crystal & system & theory & remark & shortest P–C bond length, q = +5 [Å] \\
\hline
4H-SiC & P$_{\mathrm{i}}$ & r2SCAN & the guest may have taken a host atom's site & 1.75 \\